Benchmark for TlMo6S8 (R-3)

Band gap
- calculated, SCAN: 0.00 eV
- calculated, DFT-PBEsol: 0.00 eV
- calculated, DFT (r2SCAN): 0.00 eV
- calculated, DFT-PBE: 0.00 eV
- calculated, GFN1-xTB (tight binding): 0.00 eV
- calculated, vdW-DF-cx: 0.00 eV
- lab: 0 eV (Mo6PbS8 type, a metal, no gap)